compound, case, functional, remark, segregation energy from the ninth atomic layer to the top atomic layer (a covered site) (negative if favourable) [eV], segregation energy from the ninth atomic layer to the top atomic layer (a threefold site next to one anion) (negative if favourable) [eV], segregation energy from the ninth to the fifth atomic layer (negative if favourable) [eV]
H-covered GaP(001)-2×2, "neutral O atom on P's site, one H on each dimer, 1.18 nm² cell", rev-vdW-DF2//r²SCAN+rVV10, r2SCAN+rVV10 missed its lab check; includes a rearrangement of the surface; the dopant has lost some of that site's bonds, -1.07, -0.66, -0.22